Relaxed structures from a DFT study of Bi on P's site at the P core of the 90° Shockley partial in InP (F-43m)

They can include metastable forms and reference structures, such as a clean host or a free molecule. Learned potentials proposed many of the starting structures, and made any amorphous part.

The defect in the dipole's cell (BiIn288P287), relaxed in r2SCAN:
576
Lattice="20.4103 -20.5032 0.021 22.9027 20.5032 -0.0398 0 0 16.707" pbc="T T T"
In 18.703 -13.238 0.011
P 11.416 -10.657 0.026
P 18.673 -10.678 0.007
In 21.089 -9.825 0.005
P 21.132 -7.266 0.005
P 28.307 -7.264 0
In 8.95 -6.362 0.018
In 23.539 -6.402 0.003
In 30.709 -6.429 0.017
P 30.789 -3.859 0.003
P 37.704 -3.934 0.007
P 8.851 -3.809 0.017
P 23.68 -3.842 0
In 3.966 -2.976 0.007
In 18.926 -2.988 -0.003
In 26.085 -2.965 -0.006
P 19.355 -0.455 -0.009
In 1.115 0.429 0.004
In 8.184 0.407 0.035
P 36.878 2.927 0
P 22.071 2.988 -0.011
In 17.377 3.894 -0.006
In 24.488 3.864 -0.013
In 39.296 3.852 -0.021
P 17.443 6.436 0.003
P 24.599 6.42 -0.006
P 31.873 6.393 0.048
In 19.832 7.279 -0.006
In 27.018 7.269 0.001
In 34.304 7.264 0
P 12.648 9.785 -0.015
P 19.843 9.83 0.002
P 27.053 9.83 -0.005
In 15.049 10.599 0.038
In 22.238 10.692 -0.01
In 29.47 10.691 0.008
P 22.185 13.25 -0.015
P 29.439 13.253 -0.014
In 17.398 14.019 -0.001
In 24.589 14.106 -0.02
In 19.653 17.483 -0.024
P 3.537 -0.439 0.068
In 31.843 3.821 0.133
P 15.023 13.144 0.103
In 14.539 0.592 0.195
In 33.201 -3.086 0.257
P 34.006 -0.624 1.006
In 12.05 0.595 1.463
P 36.083 -0.636 1.803
P 12.751 -3.717 1.93
In 12.672 -6.293 2.032
P 30.05 -0.49 2.008
In 25.344 0.451 2.011
P 11.423 3.038 2.014
In 6.755 3.897 2.033
In 13.785 3.938 2.047
In 9.065 7.28 2.03
P 17.629 -17.505 2.097
In 20.041 -16.645 2.098
P 19.916 -14.092 2.096
P 27.083 -14.06 2.067
In 15.03 -13.263 2.1
In 22.323 -13.239 2.093
P 15.035 -10.685 2.095
P 22.287 -10.683 2.089
P 29.45 -10.68 2.077
In 31.86 -9.901 2.086
In 10.213 -9.753 2.119
In 17.463 -9.824 2.097
In 24.687 -9.82 2.089
P 31.846 -7.361 2.089
P 17.514 -7.258 2.101
P 24.722 -7.265 2.086
P 10.23 -7.169 2.105
In 19.94 -6.406 2.095
In 27.123 -6.42 2.083
P 27.229 -3.861 2.074
P 5.223 -3.811 2.108
P 20.09 -3.847 2.1
In 36.537 -3.161 2.121
In 22.512 -2.97 2.084
In 29.626 -3.033 2.088
In 7.647 -2.911 2.142
In 15.277 -2.929 2.059
P 15.899 -0.443 2.116
P 22.915 -0.428 2.069
In 4.786 0.433 2.133
In 18.271 0.421 2.106
In 40.882 0.453 2.06
P 4.391 2.978 2.073
P 18.507 2.976 2.081
P 25.7 2.996 2.069
In 35.545 3.724 2.086
In 28.153 3.836 2.08
In 20.897 3.852 2.082
P 35.507 6.321 2.071
P 21.005 6.409 2.084
P 28.237 6.403 2.088
P 13.841 6.471 2.081
In 16.248 7.248 2.095
In 23.404 7.281 2.083
In 30.666 7.262 2.14
P 16.254 9.792 2.12
P 23.438 9.84 2.082
P 30.702 9.839 2.101
In 18.64 10.655 2.093
In 25.846 10.701 2.082
P 18.593 13.208 2.096
P 25.813 13.262 2.073
In 20.978 14.08 2.08
In 28.227 14.134 2.077
P 20.849 16.636 2.065
In 23.235 17.509 2.054
P 22.865 20.057 2.056
In 34.227 -6.542 2.217
P 33.028 2.893 2.247
P 7.238 -0.374 2.254
P 34.173 -3.998 2.39
In 32.347 0.428 2.676
P 12.314 -0.418 3.853
In 28.827 0.426 4.041
In 37.134 0.436 4.02
In 11.642 -2.882 4.089
P 26.438 -0.437 4.132
P 39.598 -0.439 4.071
P 14.922 2.969 4.119
P 7.874 3.106 4.143
In 39.295 3.846 4.136
In 10.265 3.938 4.113
P 10.256 6.48 4.12
P 24.444 16.648 4.147
In 19.653 17.521 4.141
P 21.231 -17.517 4.186
In 23.631 -16.658 4.186
P 16.279 -14.099 4.182
P 23.508 -14.105 4.181
In 25.903 -13.25 4.173
In 18.701 -13.243 4.181
P 11.419 -10.675 4.196
P 18.678 -10.685 4.179
P 25.855 -10.698 4.175
In 28.252 -9.873 4.169
In 13.833 -9.764 4.174
In 21.092 -9.83 4.177
P 21.141 -7.272 4.175
P 28.249 -7.33 4.174
P 13.858 -7.181 4.153
In 30.661 -6.595 4.184
In 16.309 -6.365 4.185
In 23.545 -6.403 4.172
In 9.03 -6.229 4.196
P 30.639 -4.07 4.161
P 37.723 -3.919 4.218
P 16.426 -3.803 4.191
P 23.685 -3.846 4.167
P 9.065 -3.625 4.201
In 3.944 -2.987 4.188
In 18.892 -2.968 4.181
In 26.09 -2.984 4.16
P 3.547 -0.445 4.18
P 19.344 -0.436 4.238
In 1.147 0.437 4.162
In 14.71 0.398 4.192
In 21.767 0.439 4.183
P 29.352 2.949 4.185
P 22.081 2.989 4.167
P 36.858 2.975 4.153
In 17.312 3.82 4.162
In 24.496 3.863 4.157
P 17.413 6.377 4.179
P 24.611 6.425 4.167
P 31.875 6.361 4.242
In 19.804 7.245 4.172
In 34.307 7.242 4.165
In 12.654 7.285 4.168
In 27.028 7.29 4.169
P 12.642 9.825 4.172
P 19.832 9.801 4.177
P 27.078 9.858 4.167
In 15.052 10.607 4.207
In 22.226 10.674 4.172
In 29.496 10.751 4.176
P 22.181 13.231 4.167
P 29.507 13.328 4.161
In 17.403 14.03 4.192
In 24.581 14.094 4.161
In 31.843 3.782 4.329
P 15.032 13.148 4.255
In 8.36 0.588 4.383
In 32.927 -3.13 4.471
P 32.244 -0.641 5.13
In 10.844 0.588 5.654
P 30.168 -0.631 5.957
P 36.145 -0.501 6.139
In 29.581 -3.127 6.236
In 40.835 0.435 6.163
In 25.34 0.463 6.24
P 11.43 3.036 6.176
In 13.821 3.853 6.222
In 28.121 3.86 6.244
P 13.835 6.409 6.237
In 9.066 7.275 6.221
P 25.804 13.245 6.248
In 28.217 14.11 6.245
P 20.845 16.65 6.232
In 23.232 17.523 6.233
P 22.861 20.073 6.203
P 17.605 -17.516 6.266
In 20.023 -16.658 6.271
P 19.904 -14.101 6.272
P 27.082 -14.066 6.276
In 15.074 -13.217 6.271
In 22.313 -13.25 6.27
P 15.053 -10.652 6.258
P 22.278 -10.691 6.269
P 29.45 -10.681 6.261
In 31.855 -9.882 6.287
In 10.216 -9.758 6.281
In 17.48 -9.812 6.265
In 24.677 -9.829 6.26
P 17.529 -7.254 6.257
P 24.707 -7.275 6.263
P 31.846 -7.341 6.295
P 10.23 -7.173 6.28
In 27.109 -6.45 6.265
In 19.953 -6.404 6.262
In 12.67 -6.296 6.265
P 27.188 -3.896 6.262
P 5.203 -3.841 6.268
P 20.103 -3.85 6.255
P 12.738 -3.714 6.27
In 36.514 -3.051 6.276
In 22.526 -2.977 6.257
In 7.614 -2.918 6.268
In 15.243 -2.913 6.302
P 6.993 -0.432 6.318
P 22.939 -0.438 6.26
In 4.627 0.427 6.304
In 18.105 0.429 6.31
P 4.382 2.984 6.261
P 18.482 2.972 6.257
P 25.683 3.007 6.253
In 20.886 3.841 6.251
In 6.756 3.888 6.259
In 35.641 3.851 6.277
P 20.999 6.401 6.26
P 28.229 6.421 6.261
P 35.558 6.41 6.254
In 16.232 7.23 6.265
In 23.401 7.269 6.255
In 30.653 7.29 6.296
P 16.249 9.778 6.285
P 23.434 9.828 6.259
P 30.697 9.858 6.267
In 18.639 10.639 6.266
In 25.844 10.686 6.256
P 18.602 13.191 6.269
In 20.978 14.09 6.251
In 34.239 -6.54 6.356
P 15.647 -0.377 6.418
P 33.222 2.944 6.416
P 34.198 -3.994 6.461
In 33.86 0.465 6.789
P 10.573 -0.436 8.029
In 29.091 0.436 8.189
In 37.361 0.399 8.187
In 25.894 -13.202 8.348
In 28.276 -9.823 8.346
P 13.894 -7.225 8.329
P 37.703 -3.933 8.349
P 16.481 -3.842 8.345
P 23.692 -3.839 8.35
In 18.925 -2.988 8.35
In 26.098 -2.962 8.345
In 11.27 -2.902 8.262
P 19.352 -0.455 8.343
P 39.749 -0.454 8.289
P 26.612 -0.43 8.255
In 21.75 0.442 8.324
P 36.883 2.937 8.343
P 7.931 2.981 8.325
P 22.07 2.989 8.343
P 29.388 2.981 8.305
P 14.999 3.104 8.335
In 10.292 3.89 8.276
In 17.375 3.895 8.349
In 24.486 3.867 8.341
In 39.296 3.856 8.326
P 10.253 6.437 8.301
P 24.599 6.422 8.349
In 12.655 7.24 8.325
In 34.308 7.267 8.343
P 12.648 9.782 8.337
In 22.237 10.693 8.347
P 22.186 13.25 8.343
P 29.44 13.251 8.342
In 17.397 14.02 8.349
In 24.589 14.106 8.337
P 24.459 16.662 8.322
In 19.647 17.493 8.324
P 21.219 -17.52 8.362
In 23.616 -16.657 8.365
P 16.281 -14.088 8.363
P 23.511 -14.098 8.359
In 18.702 -13.236 8.362
P 11.417 -10.656 8.376
P 18.675 -10.675 8.359
P 25.872 -10.653 8.35
In 13.844 -9.793 8.353
In 21.09 -9.823 8.357
P 21.136 -7.263 8.356
P 28.301 -7.267 8.355
In 8.95 -6.362 8.371
In 16.334 -6.394 8.351
In 23.545 -6.4 8.354
In 30.703 -6.442 8.375
P 30.777 -3.874 8.359
P 8.851 -3.809 8.371
In 3.967 -2.976 8.365
P 3.536 -0.439 8.425
In 1.113 0.429 8.365
In 8.186 0.406 8.39
In 31.854 3.829 8.421
P 17.442 6.438 8.357
P 31.876 6.397 8.377
In 19.831 7.279 8.351
In 27.019 7.269 8.355
P 19.843 9.83 8.36
P 27.054 9.83 8.35
In 15.049 10.595 8.371
In 29.471 10.69 8.364
P 15.022 13.139 8.411
In 33.179 -3.105 8.611
In 14.538 0.592 8.551
P 33.943 -0.635 9.194
In 12.051 0.595 9.819
P 35.989 -0.627 10.108
P 12.752 -3.717 10.283
In 25.353 0.45 10.335
P 17.624 -17.505 10.446
P 19.913 -14.093 10.447
P 27.08 -14.064 10.421
In 22.32 -13.241 10.446
P 15.038 -10.678 10.448
P 22.285 -10.684 10.442
P 29.444 -10.689 10.429
In 31.854 -9.914 10.44
In 17.466 -9.82 10.45
In 24.685 -9.821 10.442
P 31.84 -7.376 10.445
P 24.72 -7.266 10.439
In 19.942 -6.405 10.446
In 27.119 -6.42 10.439
In 12.672 -6.293 10.384
P 27.232 -3.86 10.431
P 20.093 -3.846 10.45
In 22.515 -2.97 10.432
In 29.633 -3.035 10.447
In 15.278 -2.928 10.412
P 30.027 -0.481 10.351
P 22.921 -0.428 10.406
In 40.848 0.449 10.401
P 4.39 2.976 10.427
P 11.422 3.038 10.368
P 18.507 2.978 10.436
P 25.709 2.994 10.415
In 35.555 3.747 10.417
In 28.166 3.828 10.425
In 6.754 3.893 10.386
In 13.785 3.938 10.401
In 20.898 3.852 10.437
P 35.513 6.338 10.42
P 21.006 6.409 10.44
P 28.244 6.395 10.436
P 13.84 6.472 10.434
In 9.063 7.273 10.382
In 16.246 7.252 10.446
In 23.405 7.279 10.439
P 23.438 9.839 10.438
In 18.635 10.66 10.448
In 25.847 10.699 10.437
P 25.813 13.26 10.428
In 20.972 14.085 10.432
In 28.228 14.131 10.433
P 20.839 16.642 10.416
In 23.226 17.511 10.407
P 22.84 20.057 10.405
In 20.036 -16.646 10.451
In 15.036 -13.254 10.452
In 10.214 -9.755 10.47
P 17.516 -7.255 10.453
P 10.231 -7.171 10.458
In 34.24 -6.611 10.542
P 5.224 -3.813 10.463
In 36.529 -3.139 10.451
In 7.647 -2.912 10.497
P 15.901 -0.442 10.47
In 4.787 0.431 10.488
In 18.273 0.422 10.46
P 33.033 2.971 10.546
In 30.677 7.245 10.488
P 16.248 9.797 10.464
P 30.707 9.826 10.452
P 18.585 13.214 10.451
P 7.239 -0.375 10.608
P 34.207 -4.082 10.679
In 32.345 0.519 10.807
P 12.316 -0.419 12.209
In 11.643 -2.883 12.443
P 39.559 -0.436 12.416
In 28.786 0.434 12.39
In 37.079 0.439 12.379
P 21.226 -17.52 12.538
In 23.627 -16.662 12.539
P 16.278 -14.1 12.535
P 23.502 -14.11 12.534
In 25.898 -13.259 12.527
In 18.7 -13.245 12.534
P 11.421 -10.67 12.55
P 18.677 -10.686 12.532
P 25.845 -10.708 12.529
In 28.242 -9.89 12.522
In 13.835 -9.76 12.527
In 21.091 -9.832 12.531
P 28.229 -7.351 12.529
P 21.137 -7.274 12.528
P 13.86 -7.178 12.506
In 30.638 -6.618 12.537
In 16.311 -6.363 12.537
In 23.541 -6.405 12.525
In 9.03 -6.232 12.549
P 30.616 -4.097 12.528
P 16.428 -3.801 12.544
P 23.678 -3.849 12.518
In 3.94 -2.988 12.54
In 18.895 -2.967 12.532
In 26.082 -2.986 12.514
P 3.541 -0.446 12.53
P 26.403 -0.437 12.467
In 1.139 0.434 12.506
In 14.712 0.398 12.547
In 21.779 0.436 12.53
P 29.358 2.948 12.538
P 14.921 2.97 12.473
P 22.087 2.986 12.519
P 36.844 2.985 12.499
P 7.874 3.104 12.497
In 17.311 3.824 12.516
In 39.289 3.843 12.485
In 10.264 3.936 12.467
In 24.505 3.856 12.508
P 17.41 6.383 12.533
P 24.617 6.419 12.519
P 10.255 6.478 12.473
In 19.802 7.246 12.526
In 34.31 7.248 12.516
In 12.652 7.282 12.522
In 27.035 7.283 12.521
P 12.641 9.822 12.527
P 19.828 9.803 12.53
P 27.081 9.852 12.52
In 22.223 10.675 12.525
In 29.501 10.739 12.529
P 22.176 13.233 12.518
P 29.509 13.319 12.514
In 17.391 14.044 12.543
In 24.577 14.093 12.513
P 24.44 16.648 12.498
In 19.638 17.526 12.491
P 37.701 -3.898 12.564
P 9.066 -3.628 12.555
P 19.353 -0.436 12.589
P 31.883 6.352 12.6
In 15.054 10.595 12.562
P 15.031 13.134 12.61
In 8.361 0.587 12.737
In 31.855 3.766 12.678
In 32.981 -3.347 12.767
Bi 32.422 -0.602 13.501
In 10.845 0.588 14.008
P 29.939 -0.63 14.392
P 36.155 -0.483 14.547
In 40.829 0.434 14.498
P 11.43 3.036 14.53
P 22.857 20.073 14.549
P 17.597 -17.518 14.618
In 20.017 -16.662 14.623
P 19.9 -14.105 14.626
P 27.08 -14.068 14.629
In 22.309 -13.255 14.624
In 15.089 -13.199 14.624
P 22.271 -10.698 14.623
P 29.448 -10.685 14.615
P 15.059 -10.639 14.612
In 31.852 -9.885 14.641
In 10.217 -9.76 14.637
In 17.486 -9.806 14.619
In 24.67 -9.838 14.615
P 24.692 -7.287 14.619
P 31.846 -7.344 14.648
P 10.231 -7.175 14.634
P 17.531 -7.25 14.611
In 27.092 -6.467 14.621
In 19.954 -6.403 14.616
In 12.671 -6.296 14.619
P 27.159 -3.92 14.617
P 5.202 -3.843 14.619
P 20.101 -3.849 14.609
P 12.74 -3.714 14.624
In 29.545 -3.139 14.603
In 22.523 -2.978 14.611
In 36.51 -3.044 14.644
In 7.614 -2.919 14.62
P 22.939 -0.439 14.615
In 25.342 0.46 14.598
P 4.38 2.982 14.613
P 18.484 2.972 14.608
P 25.691 3.003 14.608
In 20.889 3.838 14.602
In 6.755 3.886 14.613
In 13.821 3.853 14.577
In 28.13 3.858 14.602
In 35.677 3.901 14.636
P 13.834 6.41 14.592
P 21 6.399 14.611
P 28.233 6.418 14.617
P 35.572 6.448 14.612
In 16.231 7.234 14.623
In 9.065 7.271 14.575
In 23.403 7.266 14.605
P 16.245 9.783 14.65
P 23.434 9.826 14.609
P 30.701 9.848 14.624
In 18.634 10.644 14.619
In 25.844 10.683 14.607
P 18.594 13.197 14.618
P 25.803 13.243 14.598
In 20.973 14.091 14.602
In 28.217 14.108 14.595
P 20.837 16.65 14.579
In 23.225 17.522 14.583
In 34.255 -6.585 14.736
In 15.246 -2.912 14.655
P 6.992 -0.432 14.67
In 4.625 0.425 14.652
In 18.113 0.428 14.662
In 30.661 7.276 14.658
P 34.222 -4.048 14.84
P 15.653 -0.377 14.771
P 33.252 3.04 14.824
In 34.02 0.667 15.465
P 10.572 -0.436 16.383
In 11.27 -2.902 16.615
P 26.575 -0.43 16.644
In 29.039 0.443 16.584
In 37.432 0.393 16.564
In 10.292 3.891 16.63
P 21.217 -17.521 16.713
In 23.616 -16.658 16.717
P 16.281 -14.091 16.718
P 23.511 -14.099 16.712
In 25.895 -13.202 16.701
P 25.874 -10.652 16.704
In 13.843 -9.793 16.709
In 28.279 -9.82 16.7
P 13.893 -7.226 16.684
In 16.334 -6.394 16.705
P 16.481 -3.842 16.7
P 39.804 -0.46 16.652
In 21.756 0.44 16.683
P 7.931 2.981 16.678
P 29.377 2.983 16.679
P 15 3.103 16.689
P 10.253 6.438 16.656
In 12.655 7.242 16.679
P 24.458 16.661 16.67
